DFT results

Compound	Space group	System	Theory	Remark	Result	experimental value
an adatom of Se on the S face on free-standing monolayer WSSe (Janus 2H)	-	-	r2SCAN+rVV10+SOC	such values missed their lab check	(0/-) thermodynamic transition level above the valence band edge 1.96 eV; (0/-) thermodynamic transition level below the conduction band edge -0.38 eV; vacuum-referenced (0/-1) charge transition level -3.47 eV	-
zincblende cadmium sulfide	-	germanium-for-sulfur substitution	DD-RSH-CAM	-	(4+/2+) thermodynamic transition level above the valence band edge 1.21 eV; (4+/2+) thermodynamic transition level below the conduction band edge 1.47 eV; (2+/0) thermodynamic transition level above the valence band edge 1.44 eV; (2+/0) thermodynamic transition level below the conduction band edge 1.24 eV; (0/-) thermodynamic transition level above the valence band edge 2.14 eV; (0/-) thermodynamic transition level below the conduction band edge 0.54 eV	-
A-type lanthanum oxide	-	carbon-for-oxygen substitution, at the 1a Wyckoff position with 6 La + 6 O neighbours, average distance 2.94 Å	DD-RSH-CAM	r2SCAN misplaces the host's 4f levels; an unsure finite-size correction; the host's gap may be too wide	(6+/4+) thermodynamic transition level above the valence band edge 3.11 eV; (6+/4+) thermodynamic transition level below the conduction band edge 3.17 eV	-
gallium nitride	-	interstitial iridium, overall spin moment 1 μB when the defect charge is +2, 0 μB when it is +1	HSE06 hybrid DFT	one charge is never the lowest (negative U)	(2+/+) thermodynamic transition level above the valence band edge 0.94 eV; (2+/+) thermodynamic transition level below the conduction band edge 2.27 eV	-
silicon	-	interstitial rhodium, charge-state-specific ground-state geometry	r2SCAN meta-GGA	-	(0/-) thermodynamic transition level above the valence band edge 0.34 eV; pressure derivative of the (0/-1) level position above the valence-band maximum 4 meV/GPa; pressure coefficient of the (0/-1) transition level relative to the conduction band, as depth below the CBM -22 meV/GPa	-
one excess Ba atom in hydrogenated a-SiN at 20 at.% H	-	lowest-energy site per supercell, averaged over supercells	r2SCAN meta-GGA	not checked against measurements; the glass is a bond-switching model; the guest binds to a flaw of the glass in some cells	(2+/0) thermodynamic transition level above the valence band edge 1.75 eV	-
added Ge atom in a-SiCN:H (H content 39 at.%)	-	lowest-energy site per supercell, averaged over supercells	r2SCAN meta-GGA	not checked against measurements; the glass is a bond-switching model	(2+/0) thermodynamic transition level above the valence band edge 0.66 eV	-
monoclinic ZrO2	P21/c	Os on Zr's site, net spin 1 μB at charge -3 and 0 μB at charge -4, in a metastable form at charge -3	HSE06 hybrid DFT	one charge is never the lowest (negative U)	(3-/4-) thermodynamic transition level above the valence band edge 4.15 eV; (3-/4-) thermodynamic transition level below the conduction band edge 1.14 eV	-
monoclinic hafnium oxide	-	interstitial iridium, overall spin moment 0 μB when the defect charge is +1, 1 μB when it is 0	DD-r2SCAN	one charge is never the lowest (negative U)	(+/0) thermodynamic transition level above the valence band edge 5.50 eV; (+/0) thermodynamic transition level below the conduction band edge 1.08 eV	-
4H-silicon carbide	P6_3mc, no. 186	calcium-for-silicon substitution, charge-state-specific ground-state geometry	r2SCAN meta-GGA	the spin is unsure; not checked against measurements	(0/-) thermodynamic transition level above the valence band edge 0.85 eV; pressure derivative of the (0/-1) level position above the valence-band maximum 3 meV/GPa; pressure coefficient of the (0/-1) transition level relative to the conduction band, as depth below the CBM -1 meV/GPa	-
alpha-quartz silica	P3_221, no. 154	phosphorus–boron defect pair (P_Si–B_Si), charge-state-specific ground-state geometry	r2SCAN meta-GGA	its two charges lie on unlike sites or axes; not checked against measurements	(+/0) thermodynamic transition level above the valence band edge 0.13 eV; pressure derivative of the (+1/0) level position above the valence-band maximum 58 meV/GPa; pressure coefficient of the (+1/0) transition level relative to the conduction band, as depth below the CBM 35 meV/GPa	-
bismuth ad-atom on a free-standing GaSe sheet one layer thick	-	-	r2SCAN+rVV10+SOC	its spin or shape changed in this method; such values missed their lab check	(2+/+) thermodynamic transition level above the valence band edge -0.97 eV; (2+/+) thermodynamic transition level below the conduction band edge 3.54 eV; vacuum-referenced (+2/+1) charge transition level -7.03 eV; (+/0) thermodynamic transition level above the valence band edge 0.80 eV; (+/0) thermodynamic transition level below the conduction band edge 1.77 eV; vacuum-referenced (+1/0) charge transition level -5.26 eV	-
InGaZnO4	P2/m	P on O's site, with its cations ordered, on the O site with 2 Ga + 2 Zn neighbours at a mean 2.03 Å, net spin 0 μB at charge +1 and 1 μB at charge 0, in a metastable form at charge +1	DD-r2SCAN	one charge is never the lowest (negative U)	(+/0) thermodynamic transition level above the valence band edge 2.65 eV; (+/0) thermodynamic transition level below the conduction band edge 1.43 eV	-
cubic boron arsenide	F-43m, no. 216	interstitial phosphorus	DD-RSH-CAM	a lower state may be missing; not converged with the cell's size; a charge may not be stable; this method missed its lab check	(0/-) thermodynamic transition level above the valence band edge 0.81 eV; (0/-) thermodynamic transition level below the conduction band edge 0.98 eV	-
HZO	Pc, no. 7	copper-for-hafnium substitution, chemically ordered alloy, most stable configuration at every charge state	HSE06 hybrid DFT	not checked against measurements	(2-/3-) thermodynamic transition level above the valence band edge 3.98 eV; pressure derivative of the (-2/-3) level position above the valence-band maximum 44 meV/GPa; pressure coefficient of the (-2/-3) transition level relative to the conduction band, as depth below the CBM -33 meV/GPa	-
vacancy of S in free-standing monolayer MoS2 (2H) under 2% biaxial compression	-	-	HSE06 hybrid DFT	such values missed their lab check	(+/0) thermodynamic transition level above the valence band edge -0.29 eV; (+/0) thermodynamic transition level below the conduction band edge 2.79 eV; vacuum-referenced (+1/0) charge transition level -6.57 eV; (0/-) thermodynamic transition level above the valence band edge 1.85 eV; (0/-) thermodynamic transition level below the conduction band edge 0.65 eV; vacuum-referenced (0/-1) charge transition level -4.44 eV	-
Li adatom defect in free-standing monolayer WS2 (2H phase)	-	-	rev-vdW-DF2	a shallow level, mostly set by the cell's size; depends on the cell's size; such values missed their lab check	(+/0) thermodynamic transition level above the valence band edge 1.45 eV; (+/0) thermodynamic transition level below the conduction band edge 0.42 eV; vacuum-referenced (+1/0) charge transition level -4.48 eV	-
substitutional C on the Se site in freestanding InSe monolayer	-	-	rev-vdW-DF2	such values missed their lab check	(+/0) thermodynamic transition level above the valence band edge -0.10 eV; (+/0) thermodynamic transition level below the conduction band edge 1.56 eV; vacuum-referenced (+1/0) charge transition level -6.26 eV; (0/-) thermodynamic transition level above the valence band edge 1.35 eV; (0/-) thermodynamic transition level below the conduction band edge 0.11 eV; vacuum-referenced (0/-1) charge transition level -4.81 eV	-
Cr_Mo–V_Se complex in free-standing monolayer 2H-MoSe2	-	-	rev-vdW-DF2	its spin or shape changed in this method; such values missed their lab check	(+/0) thermodynamic transition level above the valence band edge -0.10 eV; (+/0) thermodynamic transition level below the conduction band edge 1.59 eV; vacuum-referenced (+1/0) charge transition level -5.63 eV; (0/-) thermodynamic transition level above the valence band edge 0.66 eV; (0/-) thermodynamic transition level below the conduction band edge 0.83 eV; vacuum-referenced (0/-1) charge transition level -4.87 eV	-
alpha-alumina	-	iron-for-aluminum substitution, overall spin moment 5 μB when the defect charge is 0, 4 μB when it is -1	HSE06 hybrid DFT	-	(0/-) thermodynamic transition level above the valence band edge 4.22 eV; (0/-) thermodynamic transition level below the conduction band edge 3.90 eV	-
Zn on Sn's site in free-standing monolayer SnS (puckered)	-	-	HSE06 hybrid DFT	depends on the cell's size; one charge is never the lowest in HSE06 (negative U); an unsure charge correction; such values missed their lab check	(2+/+) thermodynamic transition level above the valence band edge 0.29 eV; (2+/+) thermodynamic transition level below the conduction band edge 1.94 eV; vacuum-referenced (+2/+1) charge transition level -4.92 eV	-
tetragonal barium titanate	P4mm, no. 99	interstitial chromium	HSE06 hybrid DFT	the perfect host is probably unstable at 0 K; a lower state may be missing; less sure for a partly filled d or f shell; a charge may not be stable; the host's gap is unsure; this method missed its lab check	(5+/4+) thermodynamic transition level above the valence band edge 0.34 eV; (5+/4+) thermodynamic transition level below the conduction band edge 3.02 eV; (4+/3+) thermodynamic transition level above the valence band edge 0.35 eV; (4+/3+) thermodynamic transition level below the conduction band edge 3.02 eV	-
BN	F-43m	Ru on B's site	r2SCAN with HSE06 band edges	less sure for a partly filled d or f shell; a charge may not be stable; an unsure finite-size correction; the host's gap may be too narrow	(2+/+) thermodynamic transition level above the valence band edge 0.09 eV; (2+/+) thermodynamic transition level below the conduction band edge 5.70 eV	-
tungsten trioxide	P2_1/c, no. 14	interstitial copper	G0W0 from r2SCAN + r2SCAN relaxation energies	a lower state may be missing; less sure for a partly filled d or f shell; the host's gap is unsure; not converged with the cell's size; not checked against measurements	(3+/2+) thermodynamic transition level above the valence band edge 1.39 eV	-
β-gallium oxide	-	iron-for-gallium substitution, charge-state-specific ground-state geometry	r2SCAN meta-GGA	one charge would lose its carrier to a band; not checked against measurements	(0/-) thermodynamic transition level above the valence band edge 3.16 eV; pressure derivative of the (0/-1) level position above the valence-band maximum 22 meV/GPa; pressure coefficient of the (0/-1) transition level relative to the conduction band, as depth below the CBM 23 meV/GPa	Ga2O3 (β, C2/m): defect level below the conduction band = 0.8 eV (for Fe, deep acceptor, mainly on octahedral Ga(II) site)
CuAu-I ordered InGaAs2	P-4m2	vacancy of In, net spin 1 μB at charge 0 and 2 μB at charge -1	DD-r2SCAN	-	(0/-) thermodynamic transition level above the valence band edge 0.08 eV; (0/-) thermodynamic transition level below the conduction band edge 0.57 eV	-
indium arsenide	-	interstitial silver	DD-RSH-CAM + a hydrogenic model with r2SCAN's band mass	a lower state may be missing; spin-orbit coupling matters here, and is left out; less sure for a partly filled d or f shell; this method missed its lab check	(+/0) thermodynamic transition level above the valence band edge 0.53 eV; (+/0) thermodynamic transition level below the conduction band edge 0.00 eV	-
N_S in a penta-PdS2 single layer without substrate	-	-	dielectric-dependent range-separated hybrid r2SCAN	such values missed their lab check	(+/0) thermodynamic transition level above the valence band edge 0.46 eV; (+/0) thermodynamic transition level below the conduction band edge 2.30 eV; vacuum-referenced (+1/0) charge transition level -6.07 eV; (0/-) thermodynamic transition level above the valence band edge 2.44 eV; (0/-) thermodynamic transition level below the conduction band edge 0.32 eV; vacuum-referenced (0/-1) charge transition level -4.09 eV	-
Ge4Se3S	P-1	Hf on Ge's site, an ordered alloy, on the 2i site with 1 S + 2 Se neighbours at a mean 2.53 Å	HSE06 hybrid DFT	a lower state may be missing; spin-orbit coupling matters here, and is left out; a less sure level; less sure for a partly filled d or f shell	(2+/+) thermodynamic transition level above the valence band edge 0.77 eV; (2+/+) thermodynamic transition level below the conduction band edge 0.69 eV; (+/0) thermodynamic transition level above the valence band edge 1.02 eV; (+/0) thermodynamic transition level below the conduction band edge 0.45 eV	-
rutile tin dioxide	-	nitrogen–nitrogen defect pair (N_O–N_O), charge-state-specific ground-state geometry	r2SCAN meta-GGA	its two charges lie on unlike sites or axes; not checked against measurements	(2+/0) thermodynamic transition level above the valence band edge 0.99 eV; pressure derivative of the (+2/0) level position above the valence-band maximum 0 meV/GPa; pressure coefficient of the (+2/0) transition level relative to the conduction band, as depth below the CBM 53 meV/GPa	-
C-for-Se substitution in suspended single-layer SnSe with puckered (phosphorene-like) structure	-	-	r2SCAN+rVV10	an unsure charge correction; such values missed their lab check	(2+/0) thermodynamic transition level above the valence band edge -0.16 eV; (2+/0) thermodynamic transition level below the conduction band edge 1.55 eV; vacuum-referenced (+2/0) charge transition level -4.81 eV; (0/2-) thermodynamic transition level above the valence band edge 0.72 eV; (0/2-) thermodynamic transition level below the conduction band edge 0.66 eV; vacuum-referenced (0/-2) charge transition level -3.93 eV	-
Al adatom defect in free-standing monolayer WSe2 (2H phase)	-	-	r2SCAN+rVV10	such values missed their lab check	(+/0) thermodynamic transition level above the valence band edge 1.27 eV; (+/0) thermodynamic transition level below the conduction band edge 0.43 eV; vacuum-referenced (+1/0) charge transition level -4.08 eV; (0/-) thermodynamic transition level above the valence band edge 1.96 eV; (0/-) thermodynamic transition level below the conduction band edge -0.26 eV; vacuum-referenced (0/-1) charge transition level -3.38 eV	-